First-principles data

* Si2GeC [P-4m2], uniaxially strained by +1.6% along [110]: PBEsol V/N 15 Å3/atom